First-principles data

PbO, sheet | PBE | ionization energy: 4.09 eV